Calculated properties

Crystal; Space group; Case; Theory; Remark; Result
amorphous SiOₓ with x = 1.75 (modelled as Si40O70); -; reaction Si-Si + HCl → Si-Cl + H-Si of one molecule with one Si-Si bond, at one 2.29 Å bond picked as typical, with the attacked Si bonded to 3 O and 1 Si, and the leaving Si to 3 O and 1 Si at angles of 108°, 109° and 111° to the bond; PBE0-D3(BJ) on r2SCAN+rVV10 geometries; the glass is a bond-switching model; "computed gap of the cell at Γ (before the molecule comes) 6.37 eV; computed gap of the cell at Γ (with the molecule beside it, before it reacts) 6.39 eV; computed gap of the cell at Γ (at the transition state) 5.52 eV; computed gap of the cell at Γ (in the product) 6.49 eV"
hydroxylated α-cristobalite SiO2(101) (single silanols, 4.9 OH/nm²); -; "reaction O-SnBr3* + NH3 → O-SnBr2(NH2)* + HBr (co-reactant's ligand exchange; following O-H* + SnBr4 → O-SnBr3* + HBr; the grafted Sn is bonded to one O of the surface), 1.63 nm² supercell"; RPBE//r2SCAN+rVV10; r2SCAN+rVV10 missed its lab check on barriers; "activation barrier (from the adsorbed state) 1.36 eV; transition-state energy (relative to the separated reactants) 0.74 eV; reverse barrier (from the adsorbed products) 0.06 eV; overall barrier (largest rise from any state to a later one, desorption included) 1.36 eV"
surface reaction AlHCl2* → AlCl2* + H* over θ-CuAl2(101) (Al/Cu termination); -; -; r2SCAN+rVV10//rev-vdW-DF2; the same calculation in rev-vdW-DF2 missed its lab check; "activation barrier from the adsorbed reactant 0.06 eV; energy of the transition state relative to the gas-phase reactant -1.55 eV"
Si-O bond cleavage in Si(OH)3-OH by H3PO4 in aqueous solution; -; 1 extra explicit H2O, 1 M etchant, associative mechanism; DLPNO-CCSD(T)/CBS//B3LYP-D4 plus ωB97M-V/SMD solvation; "this method missed its lab check; the change with temperature is unreliable"; "log10 of the Eyring rate per bond in s⁻¹ (80 °C, 1 mol/L of etchant) 2.1; log10 of the Eyring rate per bond in s⁻¹ (160 °C, 1 mol/L of etchant) 2.2"
gas-phase reaction InCl2(OAc) → InCl2 + OAc; -; -; a collision-limit estimate on CCSD(T)//PBE0-D3(BJ); "not checked against measurements; the program warned about an electronic state"; "log10 of an upper bound on the high-pressure rate constant in s⁻¹ (200 °C) -24.6; log10 of an upper bound on the high-pressure rate constant in s⁻¹ (300 °C) -16.9; log10 of an upper bound on the high-pressure rate constant in s⁻¹ (400 °C) -11.4"
initially bare Ge(100), with buckled dimers (p(2×2)), then modified (added Br: 3.1 per nm²); -; recoil ejection of Br from the surface, kick along the outward normal to the Br atom, which has 1 Br-Ge bond to the surface and is outermost, 1.28 nm² cell at 0 K, one trajectory after a recoil of 3.893 eV; r2SCAN molecular dynamics; -; "greatest force pulling the Br back 2.02 eV/Å; rise of the Br at the greatest force 0.60 Å; angle of its flight from the normal (as the Br comes clear) 20 degrees; kinetic energy of its lateral motion (as the Br comes clear) 0.06 eV; kinetic energy of the slab (as the Br comes clear) 0.26 eV; largest displacement in the slab (as the Br comes clear) 0.82 Å"
bare Co(0001); -; C atom (bonded to 3 H and C) of intact adsorbed BuOH, coverage 1.19 per nm²; r2SCAN ΔSCF on r2SCAN+rVV10 geometries; "not checked against measurements; the hole is probably overscreened in this small cell"; "core-level C 1s binding-energy shift (relative to C bonded to 3 H and C in gaseous BuOH, after adding the adsorbate-free surface's work function) -0.66 eV; final-state (screening) part of the C 1s shift (relative to C bonded to 3 H and C in gaseous BuOH, after adding the adsorbate-free surface's work function) -1.85 eV"
excess Ba atom in non-crystalline Si2N2O; -; charge 0 e, most stable site in each amorphous cell, cell-averaged; r²SCAN; "a learned potential made the glass; the guest binds to a flaw of the glass in some cells"; net spin moment 0.0 μB
transition state of the gas-phase ligand metathesis of SnHCl3 with BH3 yielding SnH2Cl2 and BH2Cl; -; on the singlet potential energy surface; ωB97X-D3(BJ); -; "magnitude of the imaginary frequency 96 cm-1; Sn-B distance (additional bond between the two reactants) 2.63 Å; Sn-B Mayer bond order (additional bond between the two reactants) 0.20; total Hirshfeld charge on the first reactant's atoms 0.17 e"
Al/Ru-terminated RuAl(110) with C in a subsurface interstitial position; -; C: 1.3 at./nm², strongest-binding site ≤ 2.15 Å deep; rev-vdW-DF2; -; "largest displacement of a host atom 0.78 Å; strain energy of the host lattice 1.08 eV"
GaMe3 adsorbed on bare NiO(100); -; coverage 0.73 per nm², intact; r2SCAN+rVV10; "not checked against measurements; no Hubbard U"; adsorption energy (negative if bound) -1.64 eV
thermal atomic layer deposition of Ir on Ir(111) from IrH(PF3)4 and O3, with IrH(PF3)4 dosed first; -; doses: 10 Pa for 2 s then 100 Pa for 10 s, with 5 s purges; a mean-field microkinetic model on rev-vdW-DF2 (worse than guessing on published processes); "this model missed its lab check; saturation is unsure, as dense layers rebuild the surface; self-limited growth; not yet steady"; net Ir growth per cycle (300 °C) 2.0 atoms/nm²
beta-Ga2O3; -; platinum incorporated on the gallium sublattice, charge 0, spin 1/2, on the Ga site with 6 O at a mean 2.00 Å, about C1 symmetry, nucleus: Ga with 6 O at 1.89 to 2.11 Å, 3.1 Å from the atom with the most spin; PBEsol on HSE06 geometries; -; "quadrupole coupling eQVzz/h of ⁶⁹Ga -10.4 MHz; net spin on the atom (in its Voronoi cell) 0.001 electrons"
a-In–Ga–Zn–O with cation ratio In:Ga:Zn = 3:2:1; -; "In atom (neighbours O at 2.13, 2.15, 2.16, 2.17, 2.18 and 2.42 Å; nearest metal Ga at 2.86 Å; 5.12 Å from the defect) at an O vacancy with one H 3.4 Å away (charge 0; as H on metal; the missing O was bonded to 1 Ga and 3 Zn; the metals nearest to the vacant site are Zn at 1.7 Å, Ga at 1.8 Å, Zn at 2.0 Å, In at 3.2 Å and Ga at 3.5 Å)"; r²SCAN; "not checked against measurements; a learned potential made the glass; this method's Ga and In couplings were 30 to 70% too small in two measured radicals; the isotropic part lacks core polarization; this form is never the stable one in HSE06"; "isotropic ¹¹⁵In hyperfine coupling 47.2 MHz; principal ¹¹⁵In hyperfine value (smallest in size) 43.4 MHz; principal ¹¹⁵In hyperfine value (middle in size) 43.8 MHz; principal ¹¹⁵In hyperfine value (largest in size) 54.3 MHz"
Zn on Hf's site near the interface of amorphous HfO2 on amorphous InGa3Zn2O8; -; 2.5 Å into the amorphous HfO2 from interface 2, at a site bonded to 6 O, Fermi level at the VBM of amorphous InGa3Zn2O8, against hcp Zn and hcp Hf; HISS; "one site in one model; includes a wider rearrangement of the stack; not converged with the cell's size; a hybrid's energy for a metal is a doubtful reference; not checked against measurements"; formation energy (charge 0) 8.37 eV
gas-phase ion-pair formation e⁻ + Mo(vtms)(CO)4 → Mo(vtms)(CO)3⁻ (rearranged) + CO⁺ + e⁻; -; vtms: vinyltrimethylsilane; r2SCAN-D4//ωB97X-D3(BJ); "not checked against measurements; a structure keeps a stray imaginary mode"; thermochemical threshold energy at 0 K 13.73 eV
bare Pt(111); -; ordered monolayer of the carboxylic acid C12H24O3 (R-COOH → RCOO* + ½ H2, R = 11-hydroxyundecyl), 3.75 molecules per nm², 1 per cell; r2SCAN+rVV10 on rev-vdW-DF2 geometries; "this kind of calculation missed its lab check; such changes were mostly too negative"; change in work function on coating -1.70 eV
bare Si0.5Ge0.5(100), with buckled dimers (p(2×2)); -; C atom (bonded to H and 2 C, and to Si of the surface) of intact adsorbed RuCp2, coverage 0.82 per nm²; r2SCAN on r2SCAN+rVV10 geometries; "one random arrangement of the alloy; partly dissociated, with a bond stretched by over 18%"; "Bader charge of C (ground state) -0.55 e; Bader charge of C (with the core hole, counting its charge) -1.25 e; adsorbate's gain of Bader electrons with the core hole (which overstates the charge transfer) 0.43"
amorphous In-Ga-Zn oxide (In:Ga:Zn = 1:3:6); -; "O atom (neighbours Ga at 1.88 Å (which has 5 O), Zn at 1.88 Å (4 O), Zn at 1.92 Å (4 O); 3.15 Å from the defect) at interstitial H (charge -1; as H on metal; nearest metals Zn at 1.6 Å, Zn at 1.9 Å, Zn at 2.7 Å, Ga at 2.9 Å and Zn at 3.3 Å)"; r²SCAN; "not checked against measurements; a learned potential made the glass; usually not the lowest form at this charge; includes a lasting rearrangement of the glass; without the cell's charged background, about 0.2 eV higher per unit of positive charge; with the core hole its sign may differ"; "initial-state O 1s binding-energy shift (relative to its element's mean in the defect-free film) -0.44 eV; initial-state O 1s binding-energy shift (relative to the same atom without the defect) -0.73 eV"
gaseous GaFBr2; -; name: dibromofluorogallium; binary-encounter-Bethe (BEB) theory on G0W0 levels//ωB97X-D3(BJ); not checked against measurements; electron energy at the peak of the ionization cross section 75 eV
the reaction MoH2Cp2(g) + 2 SiH3N(CH3)2(g) → MoSi2(s) + 2 CpH(g) + 2 CH3NCH2(g) + 4 H2(g); -; -; optB88-vdW//rev-vdW-DF2; this method missed its lab check, putting depositions too far uphill; "electronic reaction energy 1.73 eV; reaction free energy with each gas at 1 bar (200 °C) -1.75 eV; reaction free energy with each gas at 1 bar (300 °C) -2.39 eV; reaction free energy with each gas at 1 bar (400 °C) -3.04 eV"
hydroxylated bixbyite In2O3(111), with 3.4 bridging OH per nm²; -; "surface In atom (bonded to 5 O; 1.5 Å below the adsorbate-free surface's top heavy atom) beside the adsorbed product of the step O-H* + Ta(NMe2)5 → O-Ta(NMe2)4* + HNMe2, coverage 0.56 per nm²"; r2SCAN on r2SCAN+rVV10 geometries; the product may have lower forms; "Bader charge of In (ground state) 1.88 e; Bader charge of In (with the core hole, counting its charge) 2.29 e"
the aqueous cleavage of the Si-O bond of Si(OH)3-OHf(OH)3 (a cluster model of a silicate of Hf) by water (helped by H3PO4); -; 3 further explicit waters, etchant at 1 mol/L, associative path; ωB97M-V/SMD//B3LYP-D4; "this method missed its lab check; the metal has fewer neighbors than in many solids, so may react far more easily than its film; the metal may hold too few waters; forms with a further bridge, which can be much lower, were left out"; log10 of the Eyring rate per bond in s⁻¹ (25 °C, 1 mol/L of etchant) -1.5
Ni2Si; Pnma, no. 62; randomly distributed Ni_Si substitutional defects, 19% Si-site defects, equivalent to 6.2 in every 100 lattice sites, spins initialized ferromagnetically; PBEsol; -; density of states at the Fermi level 0.61 states/(eV atom)
[Au(C2H3O2)2]⁻ dissolved in water; -; "linear, singlet, ligand bound by 2 carboxyl O; ligand, in any protonation state: acetate"; ωB97M-V/SMD//B3LYP-D4 with no outer waters; -; Wiberg bond order from Au to the ligand's carboxyl O 0.35
(110)-oriented silicon with hydrogen surface termination outside the reaction site; -; band of the Si-H stretch of SiH bonded to Ge and two Si (one mode per cell) at the reacting site after the step PH3(g) → PH2* + H* (at two bonded surface atoms (bare Ge and bare Ge)), cell area 1.3 nm²; rev-vdW-DF2; the product may have lower forms; mean length of the stretching bonds 1.507 Å
a Si dangling bond (backed by two Si and one O) near the interface of SiO2 on Si(001) (model 3); -; 0.7 Å into the Si from interface 2, total charge -1, reaction: Si-H + H in a bond of the channel → bare Si + H2; HISS; "one path at one site in one model; the bonds that change differ from those named; the climb out of an intermediate well exceeds this barrier; more than one step, with one saddle converged; the products have a lower arrangement; the same calculation in HSE06 missed its lab check"; reverse barrier 0.26 eV
low-density amorphous InGaZnO4 (5.53 g/cm³); -; O atom (neighbours Ga at 1.86 Å (which has 4 O), Zn at 1.91 Å (4 O), In at 2.10 Å (5 O)), non-defective cell, melt-quench realization 8, spectrum broadened by 1 eV, photon energies calibrated using the experimental ZnO peak; r2SCAN with half a core hole; "such values missed their lab check; a learned potential made the glass"; "onset of the O K-edge absorption (where the cross-section reaches 0.25 Mb) 532.11 eV; centroid of the O K-edge absorption (over 528 to 548 eV) 538.83 eV; peak energy of the O K-edge absorption (1st of 2 peaks) 534.3 eV; peak energy of the O K-edge absorption (2nd of 2 peaks) 537.1 eV"
protonolysis reaction SiF3NH2(g) + NH3(g) → SiF2(NH2)2(g) + HF(g); -; -; PW6B95-D3(BJ)//ωB97X-D3(BJ); the same calculation in ωB97M-V missed its lab check on activation energies; activation enthalpy at 298 K (from separated reactants, singlet path) 84.2 kJ/mol
amorphous In-Ga-Zn oxide (In:Ga:Zn = 1:4:1); -; Ga atom (bonded to 4 O at 1.84 to 1.89 Å) (the lower in coupling of 2 such), defect-free, quenched sample 3; r2SCAN with semicore states; "such values missed their lab check; a learned potential made the glass"; quadrupole coupling C_Q of ⁷¹Ga 10.9 MHz
Ni(CO)4 + O2 + H2 thermal ALD of Ni on an Ni(111) substrate, reactants dosed in the order listed; -; doses: 10 Pa for 2 s then 100 Pa for 10 s then 100 Pa for 10 s, with 5 s purges; a mean-field microkinetic model on rev-vdW-DF2 (worse than guessing on published processes); "this model missed its lab check; may miss an oxide, with no Hubbard U; the model has no sink for the precursor's carbon, so any that stays limits growth; saturation is unsure, as dense layers rebuild the surface; unlimited, CVD-like growth from an endless supply of gas"; "net Ni growth per cycle (100 °C) 5.7 atoms/nm²; net Ni growth per cycle (200 °C) 2200 atoms/nm²"
cleavage of the Al-O bond in Al(OH)2(H2O)-OSi(OH)3 (a model cluster for Al silicate) by aqueous HBr; -; extra explicit H2O: 3, etchant: 1 mol/L, preassociated, pathway: metal binds incoming ligand first; ωB97M-V/C-PCM//B3LYP-D4; "this method missed its lab check; the change with temperature is unreliable; the metal has fewer neighbors than in many solids, so may react far more easily than its film; the metal may hold too few waters; ωB97M-V's barriers on metals are below measured ones; forms with a further bridge, which can be much lower, were left out"; log10 of the Eyring rate per bond in s⁻¹ (80 °C, 1 mol/L of preassociated etchant) 2.4